trigonal FrRb2At3 in P-3m1, trigonal; r2SCAN+rVV10; cell volume per atom 56 Å³/atom
tetragonal CoTaWO6 in P4_2nm, tetragonal; r2SCAN+U; largest sphere-integrated spin magnetic moment 2.59 μ_B; energy of the lowest competing magnetic order relative to the lowest altermagnetic order -4.2 meV per magnetic atom
MgHfV2O6 in P1; r2SCAN+U; shortest V–O bond length 1.94 Å; shortest Hf–O bond length 2.02 Å; shortest Mg–O bond length 2.04 Å
monoclinic NiPd2As4 in C2/m, monoclinic; DFT-r2SCAN; N(E_F) 0.38 per eV per atom